First-principles data

GdYNi4 [F-43m] | DFT (r2SCAN) | D_calc: 8.80 g cm⁻³ | energy above the lowest-energy combination of other phases: 5 meV atom⁻¹ | energy of cohesion: 4.81 eV/atom | N(EF): 0.36 per eV per atom
CuK₂O₃ [Immm] | DFT (r2SCAN) | D_calc: 3.20 g cm⁻³ | energy above the lowest-energy combination of other phases: 188 meV atom⁻¹ | energy of cohesion: 3.33 eV/atom